First-principles data

With r²SCAN, we obtain for Au2BiInO4 [P-3m1, No. 164] a directionally averaged hole effective mass (harmonic mean) of 1.590 m0. Calculations on ordered Hf0.5Ti0.5N [P4/mmm, No. 123] with GGA-PBEsol yield a N(E) within ~0.2 eV of EF of 0.392 states/eV per atom and a mean Fermi velocity ⟨vF⟩ of 7.689 10⁵ m/s. With GGA-PBE, we obtain for BiTe (bismuth monotelluride) [R-3m, No. 166] (-1% biaxial strain in the (0001) plane) a lattice parameter along the a axis of 4.789 Å, a cell length c of 10.16 Å, a mass density of 8.305 g/cm3, an average nearest-neighbor distance ⟨dNN⟩ of 3.243 Å, a smallest first-neighbour distance of bismuth of 3.243 Å and a maximum first-shell bond length around bismuth of 3.243 Å. In the lab, unstrained BiTe (tsumoite, P-3m1) shows a density of 8.23 g/cm³ (calculated from X-ray cell). Calculations on ordered Hf0.5Zr0.25Ti0.25O2 [P-42m, No. 111] with HSE yield a computed E_gap of 5.20 eV. Calculations on AlB7N8 [Imm2, No. 44] (at 8 GPa) with LDA yield an atomic volume of 8.0 Å^3/atom. Calculations on Na2CrFeF6 [C2/m, No. 12] with CHGNet 0.3.0 (machine-learned potential) yield an atomic volume of 12.4 Å^3/atom. Calculations on BaMnF4 (barium manganese tetrafluoride) [Cmc21, No. 36] with GGA-PBE yield a magnetic moment of 0.83 Bohr magnetons per atom. With GGA-PBEsol, we obtain for TaVSe5 [I4mm, No. 107] (at 1.5 GPa) a ΔV/V0 of -3.302 %. Calculations on CsSnCl2Br [P4/mmm] (+2% biaxial strain in the (001) plane) with SCAN yield a strain energy per atom of 5.150 meV atom⁻¹ and a half-trace of the in-plane stress tensor (compression negative) of 1.172 GPa. With PET-MAD-S 1.6 (machine-learned potential), we obtain for NaSnN [P63mc, No. 186] an elastic tensor component C44 of 44.15 GPa, a Hill-averaged Poisson ratio of 0.160, a polycrystalline longitudinal elastic wave velocity vl of 4.844 km s⁻¹, a S-wave velocity of the polycrystalline material of 3.082 km s⁻¹ and an elastic-constant Debye temperature TD of 387.9 K. With PBE+U, we obtain for Fe3NiCr2O8 [C2/m, No. 12] a lattice parameter along the a axis of 10.45 Å, a lattice parameter b of 5.971 Å, a cell length c of 10.46 Å and a lattice parameter β (conventional cell) of 110.0 degrees. With HSE, we obtain for ordered W0.5Mo0.5SeTe [P3m1, No. 156] (+3% biaxial strain in the (0001) plane) a computed minimum direct band gap of 1.315 eV. Calculations on ordered WS0.75Se1.25 [P3m1, No. 156] (P3m1 order with 30% unlike pairs) with RPBE (remark: doubtful: it includes the strain energy of another functional's geometry) yield a formation energy of -0.52 eV per atom. With GGA-PBEsol, we obtain for InSc3O6 [R-3, No. 148] a mass density of 4.827 g/cm3, an average nearest-neighbor distance ⟨dNN⟩ of 2.066 Å, a lattice parameter along the a axis of 5.365 Å, a cell length c of 28.62 Å and a mean Sc-site bond distance (CN = 6) of 2.127 Å. With GGA-PBEsol, we obtain for PtPdNi2Ge4 [Pm, No. 6] (-1.2% biaxial strain in the (001) plane) an atomic volume of 14.4 Å^3/atom. Calculations on W2MoO9 [Cmmm] (at 10 GPa) with RPBE yield an atomic volume of 14.7 Å^3/atom.